Computed values

- magnesium tungsten nitride Mg₃WN₄ [Pmn2₁, #31]: r2SCAN electronic dielectric constant 4.57, lowest Γ-point optical vibrational wavenumber 124 cm-1, ω_max(Γ) with LO–TO splitting 917 cm-1
- lithium metasilicate (Li₂SiO₃) [Cmc2₁, #36]: HSE06 electronic dielectric constant 2.51, lowest Γ-point optical vibrational wavenumber 210 cm-1, ω_max(Γ) with LO–TO splitting 1153 cm-1
- Sr2GdRuO6 [P21/c]: HSE06, on the structure from r2SCAN electronic dielectric constant 4.90
- Zn₂PN₃ [Cmc2₁, #36]: r2SCAN electronic dielectric constant 5.02, lowest Γ-point optical vibrational wavenumber 131 cm-1, ω_max(Γ) with LO–TO splitting 1095 cm-1, average polar-mode frequency ⟨ω⟩ 371 cm-1, ionic contribution to the static dielectric constant 5.43
- Li2Ti4O9 [C2/m]: HSE06 electronic dielectric constant 3.76, lowest Γ-point optical vibrational wavenumber 88 cm-1, ω_max(Γ) with LO–TO splitting 1000 cm-1
- cubic BaSnO3 [Pm-3m]: r2SCANh electronic dielectric constant 4.10, lowest Γ-point optical vibrational wavenumber 134 cm-1, ω_max(Γ) with LO–TO splitting 725 cm-1 [measured: electronic permittivity = 3.3 (cubic perovskite, single crystal)]
- Ag2HgO2 [P43212]: HSEsol electronic dielectric constant 6.17, lowest Γ-point optical vibrational wavenumber 31 cm-1, ω_max(Γ) with LO–TO splitting 669 cm-1
- Ca2InRuO6 [C2/m]: HSE06, on the structure from r2SCAN electronic dielectric constant 5.06
- Zn₄O₃S [I4̄2m, #121]: r2SCAN electronic dielectric constant 4.91, lowest Γ-point optical vibrational wavenumber 113 cm-1, ω_max(Γ) with LO–TO splitting 523 cm-1, average polar-mode frequency ⟨ω⟩ 346 cm-1
- indium titanium oxide In₂Ti₂O₇ [C2/m, #12]: r2SCANh electronic dielectric constant 3.97, lowest Γ-point optical vibrational wavenumber 110 cm-1, ω_max(Γ) with LO–TO splitting 994 cm-1
- rubidium silver oxide RbAgO [I4/mmm, #139]: r2SCAN electronic dielectric constant 3.55, lowest Γ-point optical vibrational wavenumber 41 cm-1, ω_max(Γ) with LO–TO splitting 542 cm-1
- ZnCu₂GeTeS₃ [P1, #1]: r2SCAN electronic dielectric constant 9.80, lowest Γ-point optical vibrational wavenumber 70 cm-1, ω_max(Γ) with LO–TO splitting 363 cm-1, largest eigenvalue of the static dielectric tensor 12.7
- scandium titanium oxide Sc₂Ti₂O₇ [Fd3̄m, #227]: r2SCAN electronic dielectric constant 5.88, lowest Γ-point optical vibrational wavenumber -121 cm-1, ω_max(Γ) with LO–TO splitting 837 cm-1
- strontium magnesium gallium nitride SrMg₂Ga₂N₄ [Cm, #8]: r2SCANh electronic dielectric constant 5.19, lowest Γ-point optical vibrational wavenumber 90 cm-1, ω_max(Γ) with LO–TO splitting 754 cm-1
- copper tantalum oxide Cu₂Ta₄O₁₁ [C2/c, #15]: HSE06 electronic dielectric constant 5.03, lowest Γ-point optical vibrational wavenumber 41 cm-1, ω_max(Γ) with LO–TO splitting 919 cm-1
- pyrochlore Lu2Ti2O7 [Fd-3m]: r2SCAN electronic dielectric constant 5.47, lowest Γ-point optical vibrational wavenumber -18 cm-1, ω_max(Γ) with LO–TO splitting 802 cm-1
- FeMgCa₃NaSi₄O₁₄ [P1, #1]: HSE06, on the structure from r2SCAN+U electronic dielectric constant 2.73
- Bi₂Lu₂SrBa₃O₁₂ [P4̄m2, #115]: r2SCAN electronic dielectric constant 4.49, lowest Γ-point optical vibrational wavenumber -124 cm-1, ω_max(Γ) with LO–TO splitting 723 cm-1
- barium indium oxide Ba₃In₂O₆ [I4/mmm, #139]: r2SCANh electronic dielectric constant 3.99, lowest Γ-point optical vibrational wavenumber 61 cm-1, ω_max(Γ) with LO–TO splitting 630 cm-1
- dysprosium magnesium titanium oxide Dy₂MgTiO₆ [P2₁/c, #14]: PBE0 electronic dielectric constant 4.19, lowest Γ-point optical vibrational wavenumber 82 cm-1, ω_max(Γ) with LO–TO splitting 721 cm-1
- yttrium chromate(V) (YCrO₄) [I4₁/a, #88]: HSE06, on the structure from r2SCAN+U electronic dielectric constant 4.63
- Mn₃Na₅Sb₂O₁₀ [P1, #1]: PBEsol+U, on the structure from r2SCAN+U electronic dielectric constant 4.35
- lanthanum hafnate pyrochlore: r2SCAN electronic dielectric constant 4.30, lowest optic-mode frequency ω_opt,min 52 cm-1, ω_max(Γ) with LO–TO splitting 758 cm-1
- lithium vanadium oxide Li₄V₇O₁₂ [C2/m, #12]: HSE06, on the structure from r2SCAN+U electronic dielectric constant 4.83
- strontium niobium oxide Sr₆Nb₂O₁₁ [P1, #1]: HSE06 electronic dielectric constant 3.56, lowest Γ-point optical vibrational wavenumber 46 cm-1, ω_max(Γ) with LO–TO splitting 802 cm-1
- sellaite (magnesium fluoride): r2SCAN electronic dielectric constant 1.95, lowest Γ-point optical vibrational wavenumber 85 cm-1, ω_max(Γ) with LO–TO splitting 623 cm-1 [measured: electronic permittivity = 1.9 (rutile)]
- zinc antimonite (ZnSb₂O₄) [P4₂/mbc, #135]: HSEsol electronic dielectric constant 4.37, lowest Γ-point optical vibrational wavenumber 49 cm-1, ω_max(Γ) with LO–TO splitting 770 cm-1
- monoclinic hafnium oxide: r2SCANh electronic dielectric constant 4.34, lowest Γ-point optical vibrational wavenumber 113 cm-1, ω_max(Γ) with LO–TO splitting 814 cm-1 [measured: HfO2 (phase not stated): electronic permittivity = 4 (from refractive index squared)]
- cadmium zinc telluride CdZn₂Te₃ [Imm2, #44]: HSEsol electronic dielectric constant 7.40, lowest Γ-point optical vibrational wavenumber 45 cm-1, ω_max(Γ) with LO–TO splitting 203 cm-1
- MoMnTeO₆ [P2₁2₁2, #18]: HSE06, on the structure from r2SCAN+U+rVV10 electronic dielectric constant 4.33
- strontium titanium oxide Sr₂Ti₃O₈ [Cmmm, #65]: HSE06 electronic dielectric constant 5.27, lowest Γ-point optical vibrational wavenumber -280 cm-1, ω_max(Γ) with LO–TO splitting 830 cm-1
- Ca2Nb2O7 [Fd-3m]: r2SCAN electronic dielectric constant 5.09, lowest Γ-point optical vibrational wavenumber -76 cm-1, ω_max(Γ) with LO–TO splitting 878 cm-1